According to r2SCAN, SrBi2TiO6 (R3) (at 6 GPa) has a volume of 14 Å³ per atom. According to PET-OMat-S (machine-learned potential), RuRhNiAg (Cmm2) has a volume of 14 Å³ per atom. According to r2SCAN+D3(BJ), C4H6O2Se2 (P-1) has a volume of 11 Å³ per atom. According to r2SCAN, Sc2Pt6B (Fm-3m) has a volume of 15 Å³ per atom. According to PBEsol, Hg3ZnS2Te2 (P3m1) has a volume of 28 Å³ per atom. At the HSE06 level, SrCoF6 (R-3m) (remark: doubtful: the cell isn't fully relaxed) shows a volume of 13 Å³ per atom. According to SOGGA, ordered Mg0.25Cd0.25Hg0.5Se (P3m1) (-2% equibiaxial strain in (0001)) has a volume of 27 Å³ per atom. According to r2SCAN, Sc4Ru2NiGa (R-3m) has a volume of 17 Å³ per atom. According to PBEsol, Sr2MgO2I2 (C2/m) (-1% equibiaxial strain in (001)) has a volume of 24 Å³ per atom. At the r2SCAN level, TaTi3Si4C8 (R3m) shows a volume of 12 Å³ per atom. According to PET-OMat-S+D3(BJ) (machine-learned potential), YAuTe2 (P-3m1) has a volume of 27 Å³ per atom. At the r2SCAN level, Ag3NO3Se (R3c) shows a volume of 15 Å³ per atom. At the r2SCAN+D3(BJ) level, Ta2ReS6 (Cm) shows a volume of 18 Å³ per atom. According to PBEsol, NiTeO (P4/nmm) has a volume of 17 Å³ per atom. At the AM05 level, CaZrNb2O8 (I-4m2) shows a volume of 14 Å³ per atom. At the PBEsol level, Mg2SbAs3 (Cmc21) (at 2 GPa) shows a volume of 26 Å³ per atom.